Simulation summary

Interstitial P in NbAl3 in I4/mmm (most stable site, P next to 5 Al and 3 Nb, host Al displaced off the lattice sites) was studied in r2SCAN, where its closest P-Al contact equals 2.15 angstrom, its closest P-Nb contact equals 2.60 angstrom and its off-center displacement of P from the vacancy at the nearest ideal Al site equals 1.24 angstrom.
Within r2SCAN, interstitial phosphorus (P_{i}) in TiAlN2 in I4_1/amd (another low site, P takes a site of N and pushes that atom out, P next to 3 Al and 3 Ti and 2 N, host N displaced off the lattice sites, 0.08 Å from the nearest ideal N site) is found to have a closest P-Al contact of 2.23 angstrom, a closest P-Ti contact of 2.23 angstrom and a closest P-N contact of 2.81 angstrom.